First-principles data

DFT-PBEsol gives K2AgAuTe2 (P-6m2) an elastic stiffness constant C33 of 25.49 GPa, an elastic stiffness constant C44 of 10.97 GPa, a VRH Poisson's ratio of 0.277, a polycrystalline longitudinal sound velocity of 2.964 km s⁻¹, a transverse wave speed c_T in a polycrystalline solid of 1.647 km s⁻¹ and an elastic Debye temperature θ_D of 174.3 K.
DFT-PBEsol gives Ca4Zn3In (I4/mmm) an elastic stiffness constant C33 of 56.24 GPa, an elastic stiffness constant C44 of 35.23 GPa, a VRH Poisson's ratio of 0.239, a polycrystalline longitudinal sound velocity of 4.173 km s⁻¹, a transverse wave speed c_T in a polycrystalline solid of 2.445 km s⁻¹ and an elastic Debye temperature θ_D of 277.4 K.
DFT-PBEsol gives RbLuO2 (P6_3/mmc) an elastic stiffness constant C33 of 172.7 GPa, an elastic stiffness constant C44 of 33.92 GPa, a VRH Poisson's ratio of 0.255, a polycrystalline longitudinal sound velocity of 4.642 km s⁻¹, a transverse wave speed c_T in a polycrystalline solid of 2.664 km s⁻¹ and an elastic Debye temperature θ_D of 350.3 K.
DFT-PBEsol gives Nb4VGa3 (I4/mcm) an elastic stiffness constant C33 of 319.1 GPa, an elastic stiffness constant C44 of 75.05 GPa, a VRH Poisson's ratio of 0.276, a polycrystalline longitudinal sound velocity of 6.102 km s⁻¹, a transverse wave speed c_T in a polycrystalline solid of 3.396 km s⁻¹ and an elastic Debye temperature θ_D of 448.3 K.
DFT-PBEsol gives La5AgZn4 (P4/mmm) an elastic stiffness constant C33 of 69.03 GPa, an elastic stiffness constant C44 of 36.42 GPa, a VRH Poisson's ratio of 0.302, a polycrystalline longitudinal sound velocity of 3.516 km s⁻¹, a transverse wave speed c_T in a polycrystalline solid of 1.871 km s⁻¹ and an elastic Debye temperature θ_D of 211.8 K.
DFT-PBEsol gives Hf3NbAl2C2 (P3m1) an elastic stiffness constant C33 of 269.0 GPa, an elastic stiffness constant C44 of 119.4 GPa, a VRH Poisson's ratio of 0.206, a polycrystalline longitudinal sound velocity of 5.715 km s⁻¹, a transverse wave speed c_T in a polycrystalline solid of 3.478 km s⁻¹ and an elastic Debye temperature θ_D of 456.8 K.
DFT-PBEsol predicts that Ti4Fe5Ga (P4/mmm) has an elastic stiffness constant C33 of 404.3 GPa, an elastic stiffness constant C44 of 83.66 GPa, a VRH Poisson's ratio of 0.282, a polycrystalline longitudinal sound velocity of 6.938 km s⁻¹, a transverse wave speed c_T in a polycrystalline solid of 3.822 km s⁻¹ and an elastic Debye temperature θ_D of 550.6 K.
DFT-PBEsol predicts that ordered Mg0.25Cd0.25Hg0.5S (I-42m) has an elastic stiffness constant C33 of 69.77 GPa, an elastic stiffness constant C44 of 24.50 GPa, a VRH Poisson's ratio of 0.374, a polycrystalline longitudinal sound velocity of 3.808 km s⁻¹, a transverse wave speed c_T in a polycrystalline solid of 1.710 km s⁻¹ and an elastic Debye temperature θ_D of 197.7 K.
DFT-PBEsol predicts that Sc4C2SbTe (P-6m2) has an elastic stiffness constant C33 of 192.4 GPa, an elastic stiffness constant C44 of 66.96 GPa, a VRH Poisson's ratio of 0.247, a polycrystalline longitudinal sound velocity of 6.013 km s⁻¹, a transverse wave speed c_T in a polycrystalline solid of 3.483 km s⁻¹ and an elastic Debye temperature θ_D of 443.0 K.
DFT-PBEsol gives MgLaNi2P2 (P-3m1) an elastic stiffness constant C33 of 138.7 GPa, an elastic stiffness constant C44 of 70.40 GPa, a VRH Poisson's ratio of 0.284, a polycrystalline longitudinal sound velocity of 5.840 km s⁻¹, a transverse wave speed c_T in a polycrystalline solid of 3.205 km s⁻¹ and an elastic Debye temperature θ_D of 425.9 K.
DFT-PBEsol predicts that CaCo4Sn6 (I-42m) has an elastic stiffness constant C33 of 207.8 GPa, an elastic stiffness constant C44 of 70.41 GPa, a VRH Poisson's ratio of 0.261, a polycrystalline longitudinal sound velocity of 4.902 km s⁻¹, a transverse wave speed c_T in a polycrystalline solid of 2.788 km s⁻¹ and an elastic Debye temperature θ_D of 348.9 K.
DFT-PBEsol gives TiNbMnRu (P4mm) an elastic stiffness constant C33 of 439.1 GPa, an elastic stiffness constant C44 of 71.39 GPa, a VRH Poisson's ratio of 0.311, a polycrystalline longitudinal sound velocity of 6.473 km s⁻¹, a transverse wave speed c_T in a polycrystalline solid of 3.387 km s⁻¹ and an elastic Debye temperature θ_D of 467.5 K.
DFT-r2SCAN predicts that Ti5CuAl4 (P4/mmm) has an elastic stiffness constant C33 of 183.0 GPa, an elastic stiffness constant C44 of 114.9 GPa, a VRH Poisson's ratio of 0.256, a polycrystalline longitudinal sound velocity of 7.102 km s⁻¹, a transverse wave speed c_T in a polycrystalline solid of 4.066 km s⁻¹ and an elastic Debye temperature θ_D of 537.8 K.
DFT-r2SCAN gives Al2SiS (I-42d) an elastic stiffness constant C33 of 112.1 GPa, an elastic stiffness constant C44 of 49.49 GPa, a VRH Poisson's ratio of 0.271, a polycrystalline longitudinal sound velocity of 7.503 km s⁻¹, a transverse wave speed c_T in a polycrystalline solid of 4.203 km s⁻¹ and an elastic Debye temperature θ_D of 500.3 K.
DFT-PBEsol gives Sc3Pd2Zn3 (P-62m) an elastic stiffness constant C33 of 123.3 GPa, an elastic stiffness constant C44 of 40.70 GPa, a VRH Poisson's ratio of 0.340, a polycrystalline longitudinal sound velocity of 4.678 km s⁻¹, a transverse wave speed c_T in a polycrystalline solid of 2.305 km s⁻¹ and an elastic Debye temperature θ_D of 296.4 K.
DFT-PBEsol gives IrRh3Cu3 (P63/m) an elastic stiffness constant C33 of 392.6 GPa, an elastic stiffness constant C44 of 62.62 GPa, a VRH Poisson's ratio of 0.346, a polycrystalline longitudinal sound velocity of 5.268 km s⁻¹, a transverse wave speed c_T in a polycrystalline solid of 2.554 km s⁻¹ and an elastic Debye temperature θ_D of 365.2 K.